PET-OMat-S (machine-learned potential) gives Al1 Ga1 N3 Sc1 (space group P3m1) a G_Hill of 124.4 GPa, an isotropic Young's modulus in the Voigt–Reuss–Hill (VRH) scheme of 312.6 GPa, a single-crystal elastic constant C11 of 432.3 GPa, a single-crystal elastic constant C12 of 127.6 GPa, a single-crystal elastic constant C13 of 84.49 GPa and a single-crystal elastic constant C33 of 464.5 GPa.